Relaxed structures from a DFT study of interstitial Li at the C core of the basal 90° Shockley partial in SiC (P63mc)

They can include metastable forms and reference structures, such as a clean host or a free molecule. Learned potentials proposed many of the starting structures, and made any amorphous part.

The defect in the dipole's cell (C448LiSi448, charge -1), relaxed in r2SCAN:
897
Lattice="19.5527 -20.1928 -1.5565 17.7566 20.1928 1.5522 0 0 12.3107" pbc="T T T"
Si 8.972 -2.394 -0.179
C 8.89 -5.503 -0.064
C 17.578 -17.967 -0.013
Si 19.369 -17.343 -0.005
C 19.458 -15.449 -0.009
Si 15.944 -14.798 -0.01
Si 21.247 -14.825 -0.01
C 15.975 -12.906 -0.011
C 21.291 -12.92 -0.012
Si 14.211 -12.278 -0.011
Si 19.519 -12.29 -0.011
Si 24.858 -12.309 -0.018
C 14.207 -10.403 -0.013
C 19.524 -10.396 -0.011
C 24.868 -10.396 -0.014
Si 12.432 -9.792 -0.014
Si 17.746 -9.768 -0.011
Si 23.086 -9.755 -0.012
Si 28.432 -9.757 -0.015
C 12.413 -7.917 -0.02
C 17.722 -7.874 -0.011
C 23.076 -7.844 -0.009
C 28.441 -7.829 -0.009
Si 8.884 -7.354 -0.036
Si 14.173 -7.285 -0.013
Si 19.491 -7.242 -0.009
Si 24.857 -7.197 -0.009
Si 30.233 -7.203 -0.016
C 14.131 -5.406 -0.01
C 19.438 -5.352 -0.008
C 24.83 -5.285 -0.003
C 30.26 -5.288 -0.021
Si 10.646 -4.888 -0.02
Si 5.404 -4.817 -0.02
Si 15.877 -4.75 -0.008
Si 21.203 -4.706 -0.009
Si 32.08 -4.688 -0.011
Si 26.619 -4.617 0.031
C 10.655 -3.055 -0.011
C 5.482 -2.932 -0.015
C 15.777 -2.858 -0.001
C 21.089 -2.811 -0.011
C 32.162 -2.784 -0.016
Si 13.993 -2.253 0.001
Si 3.78 -2.239 0.013
Si 19.27 -2.198 -0.006
Si 24.644 -2.115 0.012
Si 30.375 -2.107 -0.028
C 13.782 -0.364 0.023
C 19.056 -0.313 -0.003
C 36.008 -0.307 -0.005
C 26.565 -2.684 0.091
C 4.038 -0.348 0.076
Si 5.905 0.247 0.138
Si 11.988 0.235 0.07
Si 27.169 0.537 0.371
Si 9.402 0.212 1.21
C 8.068 -3.03 1.363
Si 25.078 0.534 1.404
C 8.963 2.098 1.416
C 20.229 -17.982 1.535
Si 22.034 -17.364 1.539
C 22.123 -15.466 1.531
C 16.809 -15.433 1.528
Si 18.589 -14.813 1.528
Si 23.924 -14.848 1.524
C 13.329 -12.884 1.528
C 18.63 -12.913 1.528
C 23.961 -12.936 1.522
Si 16.863 -12.284 1.527
Si 22.185 -12.295 1.526
C 11.551 -10.411 1.526
C 16.863 -10.399 1.527
C 22.194 -10.393 1.527
C 27.541 -10.405 1.523
Si 9.775 -9.809 1.523
Si 15.088 -9.779 1.526
Si 20.411 -9.763 1.528
Si 25.761 -9.753 1.526
C 9.766 -7.944 1.51
C 15.064 -7.895 1.525
C 20.392 -7.862 1.529
C 25.761 -7.83 1.53
Si 11.531 -7.326 1.524
Si 16.826 -7.258 1.528
Si 22.168 -7.226 1.529
Si 27.548 -7.186 1.535
C 6.256 -5.459 1.516
C 11.51 -5.464 1.528
C 16.774 -5.372 1.53
C 22.12 -5.33 1.531
C 27.556 -5.267 1.547
Si 8.028 -4.88 1.457
Si 13.245 -4.788 1.528
Si 18.529 -4.727 1.531
Si 23.894 -4.675 1.533
Si 29.384 -4.655 1.533
C 2.883 -2.875 1.543
C 13.171 -2.897 1.539
C 18.416 -2.834 1.533
C 23.777 -2.781 1.536
C 29.454 -2.759 1.533
Si 6.366 -2.36 1.528
Si 11.4 -2.31 1.525
Si 16.615 -2.217 1.539
Si 21.941 -2.175 1.532
Si 33.116 -2.173 1.528
C 21.692 -0.292 1.53
C 33.359 -0.283 1.501
Si 19.894 0.328 1.539
Si 35.16 0.337 1.524
Si 29.927 0.395 1.525
C 19.722 2.221 1.54
Si 5.173 2.8 1.545
Si 10.744 2.766 1.528
Si 16.153 2.824 1.545
Si 21.467 2.865 1.539
Si 31.86 2.892 1.543
C 5.251 4.7 1.539
C 10.688 4.667 1.532
C 16.068 4.714 1.542
C 21.396 4.75 1.544
C 31.924 4.779 1.544
Si 7.054 5.31 1.514
Si 12.47 5.323 1.539
Si 17.839 5.356 1.543
Si 28.428 5.456 1.548
C 7.085 7.233 1.527
C 12.448 7.231 1.541
C 17.8 7.251 1.543
C 23.12 7.282 1.547
C 28.428 7.321 1.542
Si 10.658 7.86 1.539
Si 16.015 7.872 1.543
Si 21.343 7.886 1.544
Si 26.654 7.914 1.548
C 10.659 9.777 1.542
C 16.007 9.765 1.544
C 21.329 9.764 1.542
C 26.645 9.776 1.538
Si 14.229 10.405 1.544
Si 19.558 10.395 1.543
Si 24.869 10.382 1.54
C 24.867 12.25 1.534
C 14.251 12.309 1.547
C 19.571 12.285 1.544
Si 16.039 12.93 1.546
Si 21.346 12.897 1.542
C 16.094 14.822 1.549
C 21.387 14.777 1.543
Si 17.889 15.448 1.55
Si 27.661 -2.092 1.607
C 11.154 -0.42 1.589
C 1.337 -0.32 1.553
C 16.392 -0.331 1.556
Si 3.14 0.306 1.575
Si 14.572 0.286 1.581
C 3.349 2.193 1.554
C 14.38 2.18 1.55
C 30.083 2.288 1.558
C 24.909 2.386 1.551
Si 26.662 2.99 1.602
C 26.666 4.846 1.573
Si 23.147 5.403 1.55
C 18.001 17.343 1.556
Si 16.253 17.994 1.553
C 28.155 -0.239 1.737
C 6.735 -0.524 1.76
C 8.267 -0.527 2.469
Si 8.806 -2.357 2.903
Si 8.884 -7.343 3.044
C 8.879 -5.483 3.018
Si 10.619 -4.833 3.047
Si 24.684 -2.119 3.044
C 24.409 -0.236 3.001
C 30.819 -0.249 3.015
Si 22.554 0.359 3.049
Si 7.934 2.73 2.972
C 7.957 4.648 3.029
C 17.574 -17.966 3.067
Si 19.366 -17.342 3.069
C 19.456 -15.448 3.068
Si 15.954 -14.785 3.067
Si 21.245 -14.824 3.068
C 15.982 -12.899 3.067
C 21.29 -12.92 3.065
Si 14.214 -12.28 3.068
Si 19.518 -12.29 3.067
Si 24.86 -12.31 3.059
C 14.209 -10.405 3.066
C 19.523 -10.396 3.067
C 24.869 -10.396 3.064
Si 12.435 -9.797 3.064
Si 17.745 -9.769 3.067
Si 23.086 -9.756 3.066
Si 28.433 -9.757 3.064
C 12.419 -7.928 3.058
C 17.721 -7.875 3.067
C 23.076 -7.844 3.068
C 28.441 -7.829 3.074
Si 14.175 -7.286 3.062
Si 19.49 -7.243 3.068
Si 24.858 -7.198 3.069
Si 30.233 -7.204 3.075
C 14.135 -5.408 3.062
C 19.436 -5.353 3.07
C 24.832 -5.288 3.069
C 30.262 -5.288 3.084
Si 5.406 -4.82 3.065
Si 15.877 -4.748 3.069
Si 21.201 -4.708 3.07
Si 32.086 -4.697 3.075
Si 26.622 -4.619 3.075
C 5.491 -2.944 3.073
C 10.575 -2.936 3.054
C 15.775 -2.855 3.076
C 21.082 -2.816 3.07
C 32.181 -2.803 3.079
C 26.573 -2.687 3.079
Si 3.779 -2.248 3.082
Si 13.986 -2.248 3.082
Si 19.266 -2.199 3.073
Si 30.412 -2.111 3.07
C 3.966 -0.354 3.113
C 13.702 -0.365 3.137
C 19.045 -0.315 3.071
C 35.997 -0.304 3.076
Si 5.752 0.244 3.148
Si 0.499 0.323 3.095
Si 17.247 0.311 3.084
Si 32.563 0.361 3.052
C 6.063 2.132 3.07
C 11.658 2.121 3.085
C 17.068 2.205 3.08
C 22.352 2.247 3.08
C 32.71 2.254 3.077
C 27.526 2.376 3.148
Si 13.45 2.786 3.089
Si 18.824 2.844 3.078
Si 24.069 2.929 3.101
Si 34.488 2.87 3.077
Si 29.278 2.997 3.093
C 13.377 4.684 3.08
C 18.741 4.731 3.08
C 24.031 4.801 3.1
C 29.302 4.85 3.083
Si 9.757 5.284 3.067
Si 15.158 5.338 3.081
Si 20.501 5.373 3.082
Si 25.784 5.443 3.107
Si 31.075 5.434 3.082
C 9.765 7.212 3.075
C 15.125 7.241 3.082
C 20.464 7.262 3.082
C 25.771 7.31 3.091
Si 7.982 7.866 3.07
Si 13.336 7.864 3.082
Si 18.685 7.878 3.081
Si 23.996 7.902 3.085
Si 29.314 7.916 3.082
C 13.332 9.77 3.083
C 18.672 9.765 3.082
C 23.984 9.769 3.079
Si 11.553 10.423 3.082
Si 16.898 10.4 3.083
Si 22.212 10.389 3.081
C 11.568 12.345 3.085
C 16.918 12.297 3.085
C 22.217 12.269 3.08
Si 18.698 12.917 3.084
Si 23.99 12.866 3.073
Si 13.365 12.953 3.084
C 18.751 14.805 3.087
C 13.411 14.851 3.086
Si 20.535 15.425 3.085
Si 15.22 15.467 3.088
C 15.326 17.363 3.089
Si 18.906 17.98 3.096
Si 11.827 0.222 3.18
Si 27.876 0.564 3.444
Si 8.322 0.219 4.28
C 8.052 -3.013 4.489
Si 29.969 0.539 4.472
C 8.79 2.083 4.505
C 20.228 -17.979 4.608
Si 22.035 -17.356 4.611
C 22.122 -15.462 4.605
C 16.808 -15.436 4.607
Si 23.919 -14.851 4.598
Si 18.59 -14.811 4.608
C 13.326 -12.891 4.607
C 18.629 -12.913 4.606
C 23.962 -12.937 4.598
Si 16.863 -12.284 4.607
Si 22.185 -12.296 4.603
C 11.552 -10.411 4.603
C 16.863 -10.398 4.606
C 22.194 -10.394 4.605
C 27.54 -10.405 4.6
Si 9.776 -9.81 4.598
Si 15.088 -9.777 4.604
Si 20.412 -9.762 4.606
Si 25.761 -9.751 4.603
C 9.767 -7.946 4.583
C 15.063 -7.892 4.603
C 20.393 -7.86 4.607
C 25.76 -7.828 4.608
Si 11.53 -7.325 4.588
Si 16.826 -7.258 4.606
Si 22.171 -7.223 4.607
Si 27.543 -7.177 4.613
C 6.255 -5.465 4.597
C 11.509 -5.459 4.58
C 16.774 -5.372 4.608
C 22.126 -5.325 4.608
C 27.534 -5.243 4.625
Si 8.018 -4.873 4.553
Si 13.252 -4.8 4.601
Si 18.529 -4.727 4.609
Si 23.904 -4.669 4.607
Si 29.339 -4.603 4.609
C 2.888 -2.868 4.622
C 13.188 -2.92 4.61
C 18.415 -2.835 4.612
C 23.811 -2.766 4.599
C 29.337 -2.631 4.606
Si 11.423 -2.367 4.62
Si 6.37 -2.298 4.607
Si 16.616 -2.218 4.615
Si 21.952 -2.173 4.602
Si 33.126 -2.174 4.609
C 1.355 -0.319 4.643
C 16.406 -0.332 4.622
C 21.692 -0.293 4.579
C 33.359 -0.284 4.607
Si 14.599 0.288 4.635
Si 19.892 0.327 4.6
Si 35.157 0.338 4.619
Si 25.117 0.387 4.6
C 3.364 2.188 4.637
C 14.396 2.182 4.62
C 19.717 2.22 4.616
C 24.956 2.286 4.632
C 30.141 2.39 4.621
Si 10.675 2.693 4.587
Si 5.193 2.785 4.633
Si 16.16 2.826 4.619
Si 21.46 2.865 4.616
Si 31.893 2.935 4.619
C 10.656 4.625 4.61
C 5.259 4.689 4.617
C 16.073 4.716 4.618
C 21.393 4.751 4.621
C 26.664 4.833 4.649
C 31.943 4.807 4.619
Si 7.064 5.298 4.587
Si 12.452 5.301 4.616
Si 17.841 5.357 4.619
Si 23.141 5.415 4.627
Si 28.429 5.446 4.631
C 7.088 7.225 4.606
C 12.441 7.219 4.618
C 17.802 7.252 4.62
C 23.116 7.29 4.624
C 28.428 7.315 4.623
Si 10.657 7.86 4.614
Si 16.016 7.872 4.619
Si 21.341 7.889 4.622
Si 26.654 7.912 4.626
C 10.659 9.777 4.619
C 16.008 9.766 4.621
C 21.328 9.766 4.62
C 26.645 9.774 4.616
Si 14.23 10.407 4.621
Si 19.557 10.396 4.621
Si 24.87 10.383 4.617
C 14.25 12.312 4.623
C 19.57 12.285 4.622
C 24.868 12.253 4.612
Si 16.039 12.931 4.624
Si 21.345 12.896 4.62
C 16.094 14.824 4.626
C 21.387 14.776 4.622
Si 17.889 15.451 4.627
C 18 17.347 4.634
Si 16.25 17.995 4.631
Si 27.381 -2.064 4.674
C 6.588 -0.405 4.689
Si 3.172 0.3 4.667
Si 26.669 2.972 4.675
C 11.032 -0.537 4.828
C 26.892 -0.232 4.799
C 9.488 -0.572 5.468
Si 8.973 -2.406 5.958
C 17.578 -17.967 6.142
Si 19.369 -17.343 6.149
C 19.458 -15.449 6.146
Si 15.944 -14.798 6.145
Si 21.247 -14.825 6.145
C 15.975 -12.906 6.144
C 21.291 -12.92 6.144
Si 14.211 -12.278 6.144
Si 19.519 -12.29 6.144
Si 24.858 -12.308 6.137
C 14.207 -10.403 6.143
C 19.524 -10.396 6.144
C 24.868 -10.396 6.142
Si 12.432 -9.792 6.141
Si 17.746 -9.768 6.144
Si 23.085 -9.755 6.144
Si 28.432 -9.757 6.14
C 12.413 -7.918 6.136
C 17.721 -7.874 6.144
C 23.076 -7.844 6.146
C 28.441 -7.829 6.147
Si 8.884 -7.354 6.12
Si 14.173 -7.285 6.142
Si 19.491 -7.242 6.146
Si 24.857 -7.197 6.147
Si 30.233 -7.203 6.139
C 8.89 -5.503 6.091
C 14.132 -5.407 6.145
C 19.438 -5.352 6.147
C 30.26 -5.288 6.135
Si 10.647 -4.89 6.134
Si 5.407 -4.812 6.134
Si 15.878 -4.75 6.148
Si 21.203 -4.706 6.146
Si 32.08 -4.689 6.144
C 10.657 -3.057 6.142
C 5.489 -2.925 6.138
C 21.089 -2.811 6.144
C 32.162 -2.784 6.14
Si 19.27 -2.198 6.148
Si 30.375 -2.107 6.127
C 24.232 -0.26 6.103
C 30.641 -0.217 6.08
Si 22.488 0.35 6.129
Si 32.497 0.372 6.126
C 11.69 2.128 6.129
Si 7.938 2.722 6.093
Si 13.469 2.802 6.146
C 7.961 4.646 6.129
Si 9.758 5.295 6.138
Si 7.981 7.868 6.146
C 24.83 -5.285 6.152
Si 26.619 -4.617 6.186
C 15.778 -2.859 6.154
C 26.565 -2.684 6.246
Si 13.995 -2.255 6.155
Si 3.785 -2.236 6.167
Si 24.644 -2.115 6.167
C 13.787 -0.365 6.179
C 4.048 -0.347 6.228
C 19.057 -0.313 6.151
C 36.008 -0.307 6.15
Si 11.996 0.235 6.218
Si 0.493 0.324 6.168
Si 17.245 0.31 6.162
C 6.095 2.141 6.187
C 17.063 2.204 6.161
C 22.343 2.246 6.151
C 32.698 2.255 6.156
C 27.514 2.354 6.227
Si 18.822 2.841 6.158
Si 24.064 2.933 6.154
Si 29.27 2.946 6.176
Si 34.482 2.865 6.159
C 13.385 4.693 6.155
C 18.74 4.729 6.159
C 24.028 4.803 6.159
C 29.295 4.819 6.169
Si 15.162 5.341 6.155
Si 20.501 5.372 6.16
Si 25.784 5.441 6.181
Si 31.067 5.422 6.16
C 9.764 7.217 6.151
C 15.127 7.242 6.158
C 20.464 7.261 6.161
C 25.771 7.309 6.167
Si 13.338 7.864 6.155
Si 18.684 7.878 6.16
Si 23.995 7.902 6.163
Si 29.315 7.918 6.159
C 13.335 9.768 6.158
C 18.672 9.765 6.16
C 23.985 9.769 6.157
Si 11.555 10.417 6.159
Si 16.898 10.4 6.16
Si 22.212 10.389 6.158
C 11.573 12.334 6.163
C 16.918 12.297 6.162
C 22.217 12.268 6.158
Si 18.698 12.918 6.162
Si 23.99 12.863 6.152
Si 13.368 12.95 6.164
C 13.416 14.847 6.168
C 18.752 14.807 6.164
Si 20.536 15.429 6.163
Si 15.223 15.466 6.167
C 15.332 17.362 6.17
Si 18.909 17.981 6.176
Si 5.924 0.25 6.277
Si 27.169 0.537 6.526
Si 9.375 0.157 7.255
C 8.073 -3.022 7.517
Si 8.029 -4.876 7.612
Si 25.078 0.534 7.559
C 8.975 2.085 7.564
Si 10.765 2.795 7.63
C 20.229 -17.982 7.689
Si 22.033 -17.364 7.694
C 22.123 -15.466 7.686
C 16.809 -15.433 7.683
Si 18.589 -14.813 7.684
Si 23.923 -14.848 7.679
C 13.329 -12.883 7.683
C 18.63 -12.913 7.683
C 23.961 -12.936 7.678
Si 16.863 -12.284 7.682
Si 22.185 -12.295 7.682
C 11.551 -10.411 7.681
C 16.863 -10.399 7.682
C 22.193 -10.393 7.683
C 27.541 -10.406 7.678
Si 9.775 -9.809 7.678
Si 15.088 -9.779 7.682
Si 20.411 -9.763 7.683
Si 25.761 -9.753 7.681
C 9.765 -7.943 7.666
C 15.064 -7.895 7.68
C 20.392 -7.862 7.684
C 25.761 -7.83 7.685
Si 11.531 -7.327 7.68
Si 16.827 -7.259 7.683
Si 22.168 -7.226 7.685
Si 27.548 -7.186 7.69
C 6.257 -5.457 7.67
C 11.511 -5.465 7.683
C 16.775 -5.374 7.685
C 22.12 -5.33 7.686
C 27.556 -5.267 7.702
Si 13.246 -4.79 7.683
Si 18.53 -4.728 7.686
Si 23.894 -4.675 7.689
Si 29.383 -4.655 7.688
C 2.885 -2.874 7.696
C 13.172 -2.897 7.694
C 18.417 -2.835 7.688
C 23.777 -2.781 7.691
C 29.454 -2.759 7.689
Si 6.37 -2.354 7.682
Si 11.4 -2.315 7.678
Si 16.617 -2.219 7.694
Si 21.941 -2.175 7.688
Si 33.116 -2.173 7.683
C 11.149 -0.414 7.741
C 1.338 -0.32 7.706
C 16.397 -0.332 7.71
C 21.692 -0.292 7.685
C 33.359 -0.283 7.657
Si 3.141 0.306 7.724
Si 14.585 0.286 7.727
Si 19.894 0.328 7.694
Si 35.16 0.337 7.679
Si 29.927 0.395 7.68
C 3.347 2.193 7.708
C 14.374 2.179 7.704
C 19.721 2.221 7.696
C 30.083 2.288 7.714
C 24.909 2.386 7.706
Si 5.168 2.802 7.694
Si 16.152 2.824 7.699
Si 21.467 2.864 7.695
Si 31.86 2.892 7.699
C 5.251 4.701 7.694
C 10.691 4.676 7.681
C 16.067 4.714 7.697
C 21.396 4.75 7.7
C 26.666 4.846 7.729
C 31.924 4.779 7.699
Si 7.053 5.313 7.664
Si 12.475 5.327 7.691
Si 17.838 5.356 7.698
Si 23.147 5.403 7.706
Si 28.428 5.456 7.703
C 7.086 7.233 7.682
C 12.45 7.233 7.696
C 17.8 7.251 7.698
C 23.12 7.282 7.702
C 28.428 7.321 7.698
Si 10.658 7.86 7.692
Si 16.015 7.871 7.698
Si 21.343 7.886 7.699
Si 26.654 7.914 7.703
C 10.658 9.776 7.697
C 16.007 9.765 7.699
C 21.329 9.764 7.698
C 26.645 9.776 7.693
Si 14.229 10.405 7.699
Si 19.558 10.396 7.699
Si 24.869 10.382 7.695
C 24.867 12.25 7.69
C 14.251 12.309 7.702
C 19.572 12.286 7.7
Si 16.039 12.93 7.702
Si 21.347 12.898 7.697
C 16.094 14.822 7.705
C 21.389 14.779 7.698
Si 17.889 15.449 7.705
C 18.001 17.343 7.711
Si 16.254 17.994 7.708
Si 27.661 -2.092 7.763
Si 26.663 2.99 7.757
C 6.744 -0.514 7.92
C 28.155 -0.239 7.892
C 8.287 -0.513 8.634
Si 8.811 -2.355 9.062
Si 7.887 2.753 9.133
C 17.574 -17.966 9.222
Si 19.366 -17.342 9.224
C 19.456 -15.448 9.224
Si 15.954 -14.785 9.223
Si 21.244 -14.825 9.224
C 15.982 -12.899 9.223
C 21.29 -12.92 9.22
Si 14.214 -12.28 9.224
Si 19.518 -12.29 9.222
Si 24.859 -12.309 9.215
C 14.209 -10.405 9.222
C 19.523 -10.396 9.222
C 24.869 -10.396 9.22
Si 12.435 -9.797 9.219
Si 17.745 -9.769 9.222
Si 23.086 -9.755 9.222
Si 28.432 -9.757 9.22
C 12.419 -7.927 9.214
C 17.721 -7.876 9.223
C 23.076 -7.844 9.223
C 28.441 -7.829 9.229
Si 8.883 -7.341 9.2
Si 14.175 -7.286 9.218
Si 19.49 -7.243 9.223
Si 24.858 -7.198 9.224
Si 30.233 -7.204 9.231
C 8.879 -5.479 9.174
C 14.135 -5.407 9.219
C 19.436 -5.353 9.225
C 24.832 -5.288 9.225
C 30.262 -5.288 9.239
Si 5.405 -4.821 9.218
Si 10.62 -4.833 9.203
Si 15.88 -4.751 9.225
Si 21.201 -4.708 9.225
Si 32.086 -4.697 9.23
Si 26.622 -4.619 9.231
C 5.491 -2.944 9.225
C 10.576 -2.936 9.209
C 15.78 -2.858 9.231
C 21.083 -2.816 9.225
C 32.181 -2.803 9.234
C 26.573 -2.687 9.234
Si 13.994 -2.262 9.238
Si 3.777 -2.249 9.235
Si 19.267 -2.2 9.229
Si 24.684 -2.119 9.2
Si 30.412 -2.111 9.226
C 19.046 -0.315 9.227
C 35.997 -0.304 9.231
C 24.408 -0.236 9.156
C 30.819 -0.249 9.17
Si 0.5 0.323 9.249
Si 17.249 0.312 9.239
Si 22.553 0.359 9.204
Si 32.563 0.361 9.207
Li 9.807 1.194 9.212
C 6.048 2.134 9.227
C 11.646 2.115 9.245
C 17.065 2.206 9.236
C 22.352 2.247 9.236
C 32.71 2.254 9.232
Si 13.452 2.787 9.244
Si 18.823 2.844 9.233
Si 34.488 2.87 9.233
Si 29.278 2.997 9.248
C 7.955 4.654 9.185
C 13.374 4.683 9.235
C 18.741 4.731 9.235
C 29.302 4.85 9.238
Si 9.758 5.285 9.22
Si 15.159 5.338 9.236
Si 20.501 5.373 9.237
Si 31.075 5.434 9.238
C 9.765 7.211 9.23
C 15.125 7.24 9.237
C 20.464 7.262 9.238
C 25.771 7.311 9.246
Si 7.982 7.867 9.225
Si 13.337 7.867 9.237
Si 18.684 7.878 9.237
Si 23.996 7.902 9.241
Si 29.314 7.917 9.237
C 13.333 9.771 9.238
C 18.672 9.765 9.237
C 23.985 9.769 9.235
Si 11.553 10.423 9.237
Si 16.898 10.4 9.238
Si 22.212 10.39 9.236
C 11.568 12.345 9.24
C 16.918 12.297 9.24
C 22.217 12.27 9.235
Si 18.698 12.918 9.239
Si 23.991 12.867 9.228
Si 13.365 12.953 9.24
C 18.752 14.805 9.242
C 13.411 14.851 9.241
Si 20.535 15.426 9.24
Si 15.22 15.467 9.243
C 15.326 17.363 9.244
Si 18.906 17.98 9.25
C 3.962 -0.354 9.265
C 13.731 -0.376 9.289
Si 5.741 0.245 9.297
Si 11.906 0.184 9.329
C 27.526 2.376 9.304
Si 24.069 2.929 9.256
C 24.031 4.801 9.256
Si 25.784 5.443 9.262
Si 27.876 0.564 9.599
Si 8.251 0.179 10.533
Si 29.97 0.539 10.628
C 9.767 -7.945 10.738
Si 11.53 -7.324 10.744
C 11.509 -5.458 10.736
Si 8.02 -4.868 10.71
C 8.053 -3.003 10.651
C 21.692 -0.293 10.735
C 8.772 2.08 10.663
Si 7.06 5.304 10.748
C 20.227 -17.98 10.764
Si 22.035 -17.356 10.769
C 22.122 -15.462 10.761
C 16.808 -15.436 10.762
Si 23.919 -14.851 10.756
Si 18.59 -14.811 10.763
C 13.326 -12.891 10.762
C 18.629 -12.913 10.762
C 23.961 -12.937 10.754
Si 16.863 -12.284 10.762
Si 22.185 -12.296 10.759
C 11.552 -10.411 10.758
C 16.863 -10.398 10.762
C 22.194 -10.394 10.76
C 27.54 -10.405 10.756
Si 9.776 -9.81 10.753
Si 15.088 -9.777 10.76
Si 20.412 -9.762 10.761
Si 25.761 -9.751 10.759
C 15.063 -7.892 10.759
C 20.393 -7.86 10.762
C 25.76 -7.828 10.763
Si 16.826 -7.259 10.761
Si 22.171 -7.223 10.762
Si 27.543 -7.177 10.768
C 6.256 -5.462 10.752
C 16.774 -5.373 10.764
C 22.126 -5.325 10.764
C 27.534 -5.242 10.781
Si 13.251 -4.8 10.758
Si 18.53 -4.728 10.765
Si 23.904 -4.669 10.762
Si 29.339 -4.603 10.765
C 2.887 -2.869 10.777
C 13.184 -2.917 10.766
C 18.416 -2.835 10.768
C 23.811 -2.766 10.754
C 29.337 -2.631 10.761
Si 11.416 -2.365 10.778
Si 6.36 -2.315 10.766
Si 16.618 -2.219 10.772
Si 21.952 -2.173 10.758
Si 33.126 -2.174 10.765
Si 27.381 -2.064 10.829
C 1.353 -0.32 10.798
C 16.409 -0.332 10.778
C 33.359 -0.284 10.763
Si 3.168 0.3 10.823
Si 14.607 0.288 10.8
Si 19.892 0.327 10.756
Si 35.158 0.338 10.774
Si 25.117 0.387 10.755
C 3.36 2.188 10.793
C 14.39 2.181 10.777
C 19.717 2.22 10.771
C 24.956 2.286 10.787
C 30.141 2.39 10.776
Si 10.714 2.742 10.8
Si 5.184 2.786 10.795
Si 16.159 2.827 10.775
Si 21.46 2.865 10.772
Si 31.893 2.935 10.774
Si 26.669 2.972 10.831
C 10.661 4.642 10.771
C 5.257 4.69 10.774
C 16.071 4.716 10.774
C 21.393 4.751 10.776
C 26.664 4.833 10.804
C 31.943 4.808 10.775
Si 12.461 5.31 10.775
Si 17.841 5.357 10.774
Si 23.141 5.415 10.782
Si 28.429 5.446 10.787
C 7.087 7.228 10.761
C 12.443 7.223 10.773
C 17.801 7.252 10.775
C 23.116 7.29 10.779
C 28.428 7.315 10.778
Si 10.657 7.86 10.771
Si 16.016 7.872 10.775
Si 21.341 7.89 10.777
Si 26.654 7.913 10.782
C 10.659 9.776 10.774
C 16.007 9.766 10.776
C 21.328 9.766 10.775
C 26.645 9.774 10.771
Si 14.23 10.407 10.776
Si 19.557 10.396 10.776
Si 24.87 10.384 10.772
C 14.25 12.313 10.778
C 19.57 12.285 10.777
C 24.868 12.255 10.767
Si 16.039 12.931 10.779
Si 21.345 12.896 10.775
C 16.094 14.824 10.781
C 21.387 14.776 10.776
Si 17.889 15.451 10.782
C 18.001 17.347 10.788
Si 16.25 17.995 10.786
C 6.541 -0.421 10.851
C 11.021 -0.527 10.982
C 26.892 -0.232 10.954
C 9.469 -0.558 11.685
C 30.641 -0.217 12.235
C 24.232 -0.26 12.259
Si 0.493 0.324 12.324
Si 17.244 0.31 12.321
Si 22.488 0.35 12.284
Si 32.497 0.372 12.281
C 6.091 2.139 12.341
C 11.69 2.132 12.311
C 17.063 2.204 12.316
C 22.343 2.246 12.306
C 32.698 2.255 12.311
Si 7.935 2.725 12.263
Si 13.47 2.804 12.313
Si 18.822 2.841 12.313
Si 24.064 2.933 12.309
Si 29.27 2.946 12.331
Si 34.482 2.865 12.314
C 7.959 4.647 12.282
C 13.385 4.694 12.312
C 18.74 4.729 12.314
C 24.028 4.803 12.314
C 29.295 4.819 12.324
Si 9.757 5.297 12.307
Si 15.163 5.342 12.313
Si 20.501 5.372 12.315
Si 25.784 5.441 12.336
Si 31.067 5.422 12.316
C 9.764 7.218 12.309
C 15.128 7.242 12.313
C 20.464 7.261 12.316
C 25.771 7.309 12.322
Si 7.981 7.869 12.304
Si 13.338 7.865 12.312
Si 18.684 7.878 12.315
Si 23.995 7.902 12.318
Si 29.314 7.918 12.315
C 13.335 9.768 12.314
C 18.672 9.765 12.315
C 23.985 9.769 12.312
Si 11.555 10.418 12.314
Si 16.898 10.4 12.316
Si 22.212 10.389 12.314
C 11.573 12.334 12.318
C 16.918 12.297 12.317
C 22.217 12.269 12.313
Si 18.698 12.918 12.317
Si 23.991 12.864 12.308
Si 13.368 12.95 12.32
C 13.416 14.847 12.323
C 18.752 14.807 12.319
Si 20.536 15.428 12.319
Si 15.223 15.466 12.322
C 15.332 17.362 12.325
Si 18.908 17.98 12.331
C 27.514 2.354 12.382
